Simulation summary

TaTiN2 [P-6m2, hexagonal] was studied in BLYP (remark: doubtful: it includes the strain energy of another functional's geometry), where its relative energy vs. the Imm2 ordering with 62% heteroatomic pairs equals -13.96 meV/atom.